tetragonal ZrAlMoN3 (space group I4mm) | GGA-PBEsol | density of states N(E) averaged over approximately E_F ± 0.4 eV: 0.399 states/eV per atom
tetragonal MgBeSi2P4 (space group I-4) | optB86b-vdW | electron band mass: 0.40 m_0
NiAs-type TiSe (space group P63/mmc), Mg substituting for Ti, 1 in 18 | HSE06 | density of states N(E) averaged over approximately E_F ± 0.4 eV: 0.537 states/eV per atom
Mg2La3Al7 (space group R-3m), In substituting for Al (7-fold site), 1 in 28 | LDA (remark: doubtful: it includes the strain energy of another functional's geometry) | ΔE_sub: -0.05 eV
tetragonal NaTaN2 (space group I-42d), neutral N vacancy (V_N), relative to the pure elements, supercell of 32 atoms | r²SCAN | E_f: 4.14 eV
orthorhombic Sc5As3Se3 (space group Pmm2) | GGA-PBEsol (remark: doubtful) | orientationally averaged electronic relative permittivity ε_r,∞: 7.318 | mean long-wavelength refractive index: 2.705
Sr5Mg, thin (10-10)-oriented layer, ~12 Å thick ({11-20} of the parent hexagonal lattice), outermost Sr replaced by Cd | r²SCAN | WF: 2.41 eV
(100) tetragonal Rh3In surface (space group I4/mmm), film 3.9 angstroms in thickness | rev-vdW-DF2 | WF: 4.90 eV